First-principles data

According to HSE06, the point defect V_Ag (q = 0) (site 2 of 9) in Ag9Cu3Sn4 [#6] (pure-element reservoirs, 32-atom supercell) (remark: doubtful: it includes the strain energy of another functional's geometry) has a formation enthalpy of 0.53 eV. According to LDA, the point defect V_O (q = 0) (site 3 of 3) in Ba3Sc2O7 [#139] (pure-element reservoirs, 24-atom supercell) (remark: doubtful: it includes the strain energy of another functional's geometry) has a formation enthalpy of 0.42 eV. At the r2SCAN+rVV10+SOC level, Ti3MoPt(110) surface [#63] (8.5 Å thin film) (remark: doubtful: it includes the strain energy of another functional's geometry) shows a surface formation energy of 2.74 J m⁻². At the PET-OMAD-S (machine-learned potential) level, Sr2PdAg(110) surface [#123] (7.9 Å thin film) shows a surface formation energy of 0.55 J m⁻². At the HSE06 level, a neutral Ar interstitial in SrSn2Te3 [Pmc21] (24-atom cell, from the pure elements) (remark: doubtful: it includes the strain energy of another functional's geometry) shows a formation enthalpy of 2.16 eV. According to r2SCAN+D3(BJ)+SOC, a sheet of WMo2S6 [Cm] (4 layers) has an average electron effective mass of 0.39 m_e. At the HISS level, the (001) surface of protactinium tetrachloride (PaCl4) [#141] (11.2 Å thin film) shows a net magnetization of 0.20 μB per atom. At the optB86b-vdW level, the point defect Pb_Tl in thallium(I) phosphate (Tl3PO4) [#173] (doped with 8.33% lead) shows a computed widest DOS gap near the Fermi level E_F of 2.417 eV and a computed energy gap between occupied and unoccupied states of 0.000 eV. At the r2SCAN level, NiCu2Sn4(001) surface [#12] (5.1 Å thin film) (remark: doubtful) shows a DOS within ~0.2 eV of E_F of 0.325 states/eV per atom. At the r2SCAN level, LaPdZnGa2 [#119] shows a ΔE_f of -0.70 eV atom⁻¹. At the vdW-DF2 level, MnGa3 [#136] shows a largest atomic spin magnetic moment of 0.995 μB. According to LDA, Ti3Mo2C5 [#12] has a computed energy gap of 0.00 eV.